Simulation summary

DFT-PBEsol predicts that a (0001)-cut slab of CoMn₃ (t ≈ 8 Å, outermost Co atoms replaced with Ir) has a work function φ of 5.3 eV.

DFT (r2SCAN) gives rhombohedral MgO₆V₂Zr (space group R3) a lattice parameter a of 5.172 Å and a lattice parameter c of 13.91 Å.

DFT-PBEsol predicts that tetragonal Pd₂PuSi₂ (100) (space group I4/mmm) (6.1 Å thick film) (remark: not the ground state) has a surface energy per unit area of 1.7 J m⁻².

DFT-PBEsol predicts that orthorhombic Ge₂Sc (001) (space group Cmcm) (9.4 Å thick film) has a work function φ of 4.1 eV.

DFT (r2SCAN) predicts that Ni substituting for Cu in Sc4PtCu2Al (space group R-3m) (1 in 8) has a substitution energy E_sub of -0.3 eV.

DFT-PBEsol gives hexagonal AuGeLa (112̄0) (space group P6̄m2) (4.4 Å thick film) a calculated Eg of 0.0 eV.

DFT (r2SCAN) gives phosphorus at the carbon position (next to 3 Mo and 3 Ta) in hexagonal C₃Mo₅N₄Ta₂ (space group P6̄m2) (dopant: P, 16.7%) a D(E) averaged from about 0.4 eV below to about 0.4 eV above EF of 0.429 states/eV per atom.

hybrid DFT (HSE06) gives monoclinic FeGa₄Ir₂ (space group C2/m) a magnetization M of 0.4 μB per atom.

DFT-PBEsol gives triclinic HfMgSb₄SrZr (space group P1̄) (remark: doubtful) a D(E) averaged from about 0.4 eV below to about 0.4 eV above EF of 0.347 states/eV per atom.

rev-vdW-DF2 predicts that In substituting for Zn (next to 4 Hf, 4 Y and 3 Zn) in Y2Hf3Zn2 (space group R3m) (1 in 8) has a D(E) averaged from about 0.4 eV below to about 0.4 eV above EF of 0.752 states/eV per atom.

DFT (r2SCAN) predicts that tetragonal CuGa₃Pd₄Y₂ (space group P4̄m2) has a lattice parameter a of 4.017 Å and a lattice parameter c of 11.10 Å.

HISS gives yttrium at the ruthenium position in tetragonal O₃RuSr (space group I4/mcm) (1 out of 8) a net spin magnetisation per cell of 15 μB and a maximum local spin moment of 1.762 μB.